Simulation summary

crystal & space group & functional & remark & calculated band gap [eV] \\
\hline
hexagonal GdDyH$_{2}$Br$_{4}$ & P$\bar{6}$m2 & HSE06 & 4f levels left out & 4.60 \\